α-cristobalite SiO₂(101) with a single-silanol density of 4.9 nm⁻², reaction O-GaEt2* + N2O → O-GaEt(OEt)* + N2 (oxidant's insertion; following O-H* + GaEt3 → O-GaEt2* + C2H6; the grafted Ga is bonded to one O and one OH of the surface), simulation cell of area 1.63 nm²; r²SCAN+rVV10 (remark: charges from the smooth valence density); effective Bader charge at the TS geometry of the Ga atom taking part in the reaction: 1.50 e; effective Bader charge at the TS geometry of the C atom taking part in the reaction: -0.24 e; effective Bader charge at the TS geometry of the N atom taking part in the reaction: -0.01 e; effective Bader charge at the TS geometry of the O atom taking part in the reaction: -0.58 e
*CH₂CCH → *CHCCH + *H on the Al/Ru-terminated RuAl(110) facet; optB88-vdW//rev-vdW-DF2 (remark: the same calculation in rev-vdW-DF2 missed its lab check); E_TS − E_IS, with the adsorbed reactant as initial state: 0.80 eV
the reaction Co(CH2CHCH)(CO)3* → Co(CO)3* + CH2CHCH* on Co/Si-terminated CoSi2(110); r²SCAN+rVV10//rev-vdW-DF2 (remark: the same calculation in rev-vdW-DF2 missed its lab check; further bonds break past the saddle); E_TS − E_IS, with the adsorbed reactant as initial state: 0.38 eV
α-Al2O3 (R-3c), Rh on Al's site, charge -2, spin 1, about C3 symmetry, nucleus: O with 3 Al at 1.78 to 1.91 Å and 1 Rh at 2.27 Å, 2.27 Å from the atom with the most spin, mean of 3 alike; HSE; smallest-magnitude principal value of the ¹⁷O hyperfine tensor: -26.1 MHz; ¹⁷O HFC principal value A_ii (second largest in magnitude): -26.2 MHz; ¹⁷O A-tensor eigenvalue of largest magnitude: -42.8 MHz; core spin-polarisation contribution to A_iso(¹⁷O): 3.65 MHz
Cl-doped anatase TiO₂ (I41/amd) with 1.56% of the O sites substituted (9.1×10²⁰ cm⁻³), periodic array of neutral dopants, at the undoped r2SCAN lattice, site symmetry m; r²SCAN (remark: not checked against measurements; another form is close in energy, and other methods may prefer it); average Cl nearest-neighbor distance: 2.372 Å; min. NN distance of Cl: 2.311 Å; maximum Cl–ligand bond length: 2.494 Å; distance of Cl from the ideal lattice position: 0.73 Å; mean undoped-host bond length at the substitution site: 1.951 Å; average linear lattice strain if the cell were allowed to relax: 0.260 %
the aqueous cleavage of the Si-N bond of Si(NH2)2(OH)-NHSiH3 (a cluster model of silicon nitride) by HF2⁻, 6 further explicit waters, etchant at 1 mol/L, associative path; r²SCAN-D4/SMD//B3LYP-D4 (remark: this method missed its lab check); G(product complex) − G(separated reactants) at 25 °C: -65.1 kJ mol⁻¹
amorphous indium-zinc oxide (2:1 In:Zn), O atom (neighbours In at 2.05 Å (which has 5 O), In at 2.13 Å (4 O), In at 2.19 Å (5 O); 3.24 Å from the defect) at an O vacancy (charge 0; the missing O was bonded to 3 In and 1 Zn; nearest metals In at 2.0 Å, In at 2.1 Å, In at 2.5 Å, Zn at 2.8 Å and In at 3.0 Å); r²SCAN (remark: such values missed their lab check; a learned potential made the glass; it may ionize in a larger cell); C_Q(¹⁷O): 4.23 MHz; EFG asymmetry parameter η: 0.38
isolated Ti atom adsorbed at the B-type ledge of Co(0001) (triangular microfacet geometry); transition-state theory on RPBE (remark: the same calculation in r2SCAN+rVV10 missed its lab check on barriers; the search for paths was incomplete); terrace site-to-site jump frequency per path at 25 °C: 5.4e+09 s⁻¹; terrace site-to-site jump frequency per path at 100 °C: 1.9e+10 s⁻¹; terrace site-to-site jump frequency per path at 250 °C: 7.9e+10 s⁻¹
HfO₂ (amorphous, 6.7 surface F per nm²), surface O atom (bonded to Hf, and to Mo of the adsorbate; 2.5 Å below the adsorbate-free surface's top heavy atom) beside intact adsorbed MoF6, surface coverage 0.84 nm⁻²; r²SCAN ΔSCF on r²SCAN+rVV10 geometries (remark: its lab check passed, but had no case like this; one small patch, and a learned potential made the glass; the surface is metastable, as it has a lower form; a bond of the surface opens); initial-state contribution to the O 1s core-level shift relative to the substrate peak: 1.48 eV
β-phase Si₃N₄ (0001) surface with areal densities of 6.0 NH₂/nm² and 6.0 NH/nm², band of the symmetric C-H stretch of CH2 bonded to C and N (mixed with the symmetric C-H stretch of CH3 bonded to N; one mode per cell) at the reacting site before the step N-Hf(NH2)(NEtMe)2* + NH3 → N-Hf(NH2)2(NEtMe)* + HNEtMe (earlier: Hf(NEtMe)4 binds at N-H and loses NEtMe as HNEtMe, then NH3 replaces the grafted group's NEtMe with NH2, releasing HNEtMe), simulation cell of 1.5 nm²; GGA-PBEsol (remark: such values missed their lab check in r2SCAN+rVV10); harmonic frequency ω: 2809 1/cm
amorphous In-Ga-Zn oxide (In:Ga:Zn = 1:2:1), Ga atom (bonded to 4 O; 3.96 Å from the defect) at interstitial H (charge -1; as a hydroxyl; nearest metals Zn at 2.3 Å, Zn at 2.4 Å, Zn at 2.6 Å, Ga at 2.8 Å and Ga at 3.5 Å); HSE06 on r²SCAN geometries (remark: such values missed their lab check; a learned potential made the glass; metals trap two of the electrons, and in HSE06 such forms are almost never as stable as charge +1; includes a lasting rearrangement of the glass); ⁷¹Ga quadrupolar coupling constant C_Q: 24.9 MHz
amorphous Zn2SiO4, reaction Si-O + CH3OH → Si-OCH3 + H-O of one molecule with one Si-O bond, at one 1.66 Å bond picked as typical, with the attacked Si bonded to 4 O, and the leaving O to 2 Si and 1 Zn at angles of 120° and 121° to the bond, before the molecule comes; r²SCAN+rVV10 (remark: a learned potential made the glass); attacked-Si Bader charge: 3.23 e; q_Bader(leaving O): -1.62 e
monoclinic ZrO₂, N–Nb defect pair (NO–NbZr), charge +1, spin 1/2, on the O site with 3 Zr at a mean 2.09 Å, about C1 symmetry, nucleus: O with 1 Nb at 1.91 Å and 2 Zr at 2.18 to 2.26 Å, 2.66 Å from the atom with the most spin; DD-PBE0 on HSE06 geometries (remark: this charge is never the stable one); ¹⁷O hyperfine coupling (A_xx + A_yy + A_zz)/3: -14.4 MHz; axial component of the ¹⁷O hyperfine tensor, (A∥ − A_iso)/2: -11.3 MHz; Voronoi atomic spin population ρ: 0.067 electrons
O-vacancy defect near the interface of an amorphous La₂O₃ film on amorphous HfO₂, 0.5 Å into the amorphous HfO2 from interface 1, total charge 0, reaction: the O vacancy + H2 → 2 H on its cations; r²SCAN (remark: one path at one site in one model; may include a change elsewhere in the stack; not checked against measurements); E_FS − E(site⁰) − E(H₂, gas): -1.86 eV
polar o-ZrO₂ with 12.5% of the cations replaced by Ti, film orientation (001), biaxial strain 0%, one Zr₂₈Ti₄O₆₄ SQS, switching path: uniform, via tetragonal; r²SCAN+rVV10 (remark: not checked against measurements); polarisation switching barrier: 38.3 meV per formula unit; relative energy of the reversed state (initial state = 0, dopants not redistributed): 4.4 meV per formula unit; half the switched polarization along c: 51.3 μC/cm²
non-crystalline InGaZnO₄ formed by cooling at 3 kelvin per picosecond, Zn atom (bonded to 4 O; 2.27 Å from the defect) at an O vacancy (charge +2; the missing O was bonded to 2 In, 1 Ga and 1 Zn; nearest metals Zn at 2.3 Å, Ga at 2.3 Å, In at 2.4 Å, In at 2.4 Å and Zn at 3.7 Å); LAK on r²SCAN geometries (remark: such values missed their lab check; a learned potential made the glass); ⁶⁷Zn NMR quadrupolar coupling parameter C_Q: -29.0 MHz